First-principles data

At the r²SCAN+rVV10 level, CaCs2Te2 [Ibam] shows a heat of formation of -1.5 eV per atom. According to r2SCAN, YRbBr4 [Cmc2_1] has a mean atomic volume of 38 Å3/atom.